Computed values

Within r2SCAN + transition-state theory with r2SCAN vibrations, the Ir adatom on the Si-terminated IrSi(011) surface (MnP structure) (without reconstruction, thermodynamically most stable termination) (remark: this method missed its lab check on pure metals' adatoms; the perfect crystal would probably distort at 0 K; a lower path may exist; uses lower magnetic states in which it wasn't relaxed; the crystal distorts easily, so it may depend on the cell; may not be converged with the cell's size) is found to have a log10 [δ_sD_s (cm³/s)] along [100], 100 °C, stoichiometric compound of -48.0, a log10 [δ_sD_s (cm³/s)] along [100], 300 °C, stoichiometric compound of -34.4 and a log10 [δ_sD_s (cm³/s)] along [100], 400 °C, stoichiometric compound of -30.6.
Within RPBE + transition-state theory with r2SCAN vibrations, the Si vacancy on Si-terminated fluorite NiSi2(111) (without reconstruction, thermodynamically most stable termination) (remark: the same calculation in r2SCAN missed its lab check on pure metals' adatoms; which defect holds an off-stoichiometry is unsure; this ideal face wouldn't be stable in equilibrium) is found to have a log10 of the surface diffusion coefficient for mass transport times layer thickness, δD_s in cm³/s, at 100 °C for the stoichiometric crystal of -31.2, a log10 of the surface diffusion coefficient for mass transport times layer thickness, δD_s in cm³/s, at 300 °C for the stoichiometric crystal of -23.4 and a log10 of the surface diffusion coefficient for mass transport times layer thickness, δD_s in cm³/s, at 400 °C for the stoichiometric crystal of -21.2.